Calculated properties

triclinic C16H11N3 [P-1] / mTASK / computed band gap 2.4 eV